Calculated properties

Task: estimate the hybrid DFT (HSE06) result for PtAg₃ (Pm3̄m) (+2% [111] uniaxial strain).
Answer: DOS within ~0.2 eV of EF 0.248 states/eV per atom, mean magnitude of the group velocity on the Fermi surface 11.03 10⁵ m/s, strain energy 2.678 meV per atom and σ_uniaxial (tensile > 0) 2.791 GPa

Task: estimate the r²SCAN+SOC result for ScCoIr₂B₂ (Cccm) (biaxially strained by -2% in the (010) plane).
Answer: DOS within ~0.4 eV of EF 0.396 states/eV per atom, strain energy 14.18 meV per atom and average in-plane stress (σxx + σyy)/2 (tensile > 0) -9.811 GPa

Task: estimate the DFT (LDA) result for FeIr₂Cd₃ (P4/mmm) (same cell size and shape as FeIr₂Al₃).
Answer: DOS within ~0.2 eV of EF 0.669 states/eV per atom, spin polarization near EF -52.64 % and maximum local spin moment 1.990 μ_B

Task: estimate the OFR2 result for MnAg₂ (P4/nmm) (same cell size and shape as TiAg₂).
Answer: magnetic moment 1.24 μ_B/atom

Q: What does DFT (r2SCAN) give for VIrGe (F4̄3m)?
A: The formation energy is -0.56 eV per atom.

Task: estimate the SevenNet-l3i5 (machine-learned potential) result for Ca₂AgMg (Amm2).
Answer: formation energy -0.18 eV per atom

Task: estimate the DFT-PBEsol result for Li₃Nb₃FeOs₂Sn₃ (Imm2).
Answer: modulus of rigidity (Hill average) 80.18 GPa, VRH Young's modulus 208.1 GPa, highest Gamma-point phonon wavenumber of the calculated cell 446.3 cm-1, LiNbFeSn–LiNbOsSn mixing energy (F4̄3m endmembers as reference) 4.207 meV per atom, Poisson's ratio νH in the Hill approximation 0.298 and longitudinal acoustic velocity (polycrystalline average) 5.277 km/s

Q: What does DFT-PBEsol give for Zr2N2O (I4/mmm)?
A: The bulk modulus B is 156 GPa.

Q: What does DFT (r2SCAN) give for TiNbCuAl₃ (R3m)?
A: The mean atomic volume is 15.0 Å³/atom.

Task: estimate the DFT (LDA) result for CGe2Si5 (P3m1) (+2.25% shear strain between [11-20] and [1-100]).
Answer: wavenumber of the lowest-lying optical phonon at the Brillouin zone centre (negative if imaginary) 73.82 cm-1

Task: estimate the hybrid DFT (HSE06) result for CaAlGa₃O₇ (P1).
Answer: maximum distance from O to its first-shell neighbors 1.888 Å

Task: estimate the DFT-PBEsol result for CsRb₂As (Fm3̄m).
Answer: mean atomic volume 37.9 Å³/atom

Task: estimate the hybrid DFT (HSE06) result for MoAu (Pmmn).
Answer: theoretical E_gap 0.00 eV

Q: What does DFT (r2SCAN) give for LaScNi₂Sn₂ (P3̄m1) (at 3 GPa)?
A: The cell parameter a is 4.409 Å, the unit-cell parameter c is 7.234 Å, the crystallographic density Dx is 7.345 g/cm3, the nearest-neighbor distance averaged over all atoms is 2.729 Å, the shortest bond length from La to its first coordination sphere is 3.293 Å and the maximum distance from La to its first-shell neighbors is 3.617 Å.

Task: estimate the HISS result for Rb₂MgGeTe₄ (I4̄2m).
Answer: theoretical E_gap 1.93 eV

Q: What does rVV10 give for HfS₃ (hafnium trisulphide) (P2₁/m) (+3.6% [100]/[010] shear strain)?
A: The wavenumber of the lowest-lying optical phonon at the Brillouin zone centre (negative if imaginary) is 67.62 cm-1.